Simulation summary

Lu2NiMnO6 in P21/c by r²SCAN+U -> C44 119 GPa, C55 84.2 GPa, C66 102 GPa, C15 -1.4 GPa, C25 -5.0 GPa, C35 11.6 GPa
ScAu4Zn6 in P-6m2 by r2SCAN -> product of resistivity and electron mean free path along the least favourable axis 14.2 ×10⁻¹⁶ Ω m²
La3SnC in Pm-3m by r2SCAN -> CIELAB lightness L* 71, CIELAB red-green coordinate a* -2, colour coordinate b* -3, C*_ab 4
NbFe2Pt in P4/mmm by r2SCAN -> unscreened intraband plasma energy 4.24 eV, energy of the lowest-lying plasmon 12.94 eV, solar absorptance of an opaque sample 40 %, luminous transmittance T_lum for a 10 nm thin film 10 %, width of the hyperbolic region 0.00 eV, average imaginary part of the interband relative permittivity (800–2500 nm) 30